Calculated properties

r²SCAN gives CoAu8 (I4/mmm) a states at the Fermi level of 0.29 per eV per atom.